Q: What does PBEsol on HSE06 geometries give for an Al antisite on the N site (AlN) in AlN (-1 charge state, S = 1/2, symmetry close to Cs)?
A: The summed spin population Σρ(Al) is 0.72 electrons and the summed spin population Σρ(N) is 0.28 electrons.

Task: estimate the DD-PBE0 on HSE06 geometries result for Si at the Al position next to a H interstitial defect (Si_Al–Hᵢ) in alpha-Al₂O₃ (charge state -1, total spin 1/2, approximate point group C3).
Answer: summed spin population Σρ(Al) 0.02 electrons, summed spin population Σρ(H) 0.01 electrons, summed spin population Σρ(O) 0.42 electrons and summed spin population Σρ(Si) 0.56 electrons